DFT results

Compound	System	Theory	Remark	Initial-state W 4f binding energy shift due to the defect, for a single atom 3.2 Å from the defect centre [eV]	Initial-state O 1s binding energy shift due to the defect, for a single atom 3.5 Å from the defect centre [eV]	Initial-state O 1s binding energy shift due to the defect, for a single atom 3.6 Å from the defect centre [eV]	Initial-state W 4f binding energy shift due to the defect, for a single atom 3.6 Å from the defect centre [eV]	Initial-state O 1s binding energy shift due to the defect, for a single atom 3.8 Å from the defect centre [eV]	Initial-state W 4f binding energy shift due to the defect, for a single atom 3.8 Å from the defect centre [eV]
monoclinic HfO2(010) between W(110) electrodes	C on O's site (1.4 Å outside the electrode's outer plane; nearest its centre are C at 0.0 Å, W at 2.1 Å and W at 2.1 Å) in a stack	PBEsol on r2SCAN geometries	atoms' shifts narrowly missed their lab check; one small model of the interface; atoms move off their sites	0.06	0.06	-0.07	0.01	-0.07	-0.45